Simulation summary

monoclinic HfO2(001) hydroxylated to 7.6 bridged OH groups/nm², C atom (bonded to H and 2 C) of intact adsorbed hexafluoroacetylacetone (enol), at a coverage of 0.95/nm² by PBEsol ΔSCF on r2SCAN+rVV10 geometries (remark: not checked against measurements; at best metastable, as a reacted form is lower) -> ΔBE(C 1s) vs. C bonded to H and 2 C in Hhfac(g) -2.24 eV
α-cristobalite SiO2(101) slab bearing 4.9 single silanols (≡Si-OH) per square nanometer of surface, band of the bend of OH bonded to Si (the lower in wavenumber of 2 such; one mode per cell) at the reacting site after the step Zn-O-H* + Hf(NMe2)4 → Zn-O-Hf(NMe2)3* + HNMe2 (earlier: ZnMe2 binds at O-H and loses Me as CH4, then H2O replaces the grafted group's Me with OH, releasing CH4), A_cell = 1.6 nm² by rev-vdW-DF2 (remark: such values missed their lab check in r2SCAN+rVV10; the product may have lower forms) -> harmonic vibrational wavenumber ν̃ 1005 cm^-1